## gaseous OsCp2
PBE0-D3(BJ) results
central-atom-to-ligand Os-C distance: 2.174 Å
IAO charge on the central Os: 0.61 e
q_Bader(Os), central atom: 0.72 e